First-principles data

r2SCAN predicts that a P atom occupying a S lattice site in Lu₂S₂Te (space group Immm, #71) (1-in-10 replacement) has a calculated widest gap near the Fermi level of 1.573 eV and a calculated gap between filled and empty levels of 0.000 eV.
SevenNet-0 (machine-learned potential) predicts that TiV₂Mn(100) (space group Immm, #71) (thickness t = 8.8 Å) has a surface energy of 2.68 J/m².